We ran GLLB-SC on ZnSnAsP in I212121 (+3.6% uniaxial strain along [100], other dimensions held) and found that its hole mass (harmonic mean over directions) is 0.090 m_e.
We ran r2SCAN meta-GGA on AuVF$_{6}$ in No. 148 (uniaxial ε_[0001] = +3%, ε$_{⊥}$ = 0) and found that its energy relative to the unstrained cell is 0.081 meV/atom and its uniaxial stress, positive in tension is 0.812 GPa.
We ran BLYP on Ir5Co in Amm2 (spins up-down-up-down) and found that its magnetic moment is 0.00 μB/atom.
When Al$_{4}$Ru$_{5}$ in No. 139 is calculated with PET-OMat-S (machine-learned potential), the lowest optical phonon at the zone centre (negative if imaginary) is 46.64 cm⁻¹.
We ran HSE06+D3 on C$_{3}$H$_{3}$N$_{7}$S$_{3}$ in No. 2 (pressure: 4.5 GPa) and found that its calculated band gap is 1.16 eV.
When KIn$_{3}$I$_{4}$ in No. 65 is calculated with r2SCAN meta-GGA, the shear modulus (Hill average) is 5.85 GPa, the Young's modulus (Hill average) is 15.51 GPa, the Poisson's ratio (Hill average) is 0.326, the longitudinal speed of sound in a polycrystal is 2.299 km/s and the transverse speed of sound in a polycrystal is 1.169 km/s.
When Zn2Cd3SeTe4 in Cm is calculated with HSE06 hybrid DFT, the calculated band gap is 1.64 eV.
We ran GGA-PBEsol on UFe4Si4 in I4/m (+2.4% biaxial strain in the (001) plane) (remark: not the ground state) and found that its volume is 13.5 Å³/atom.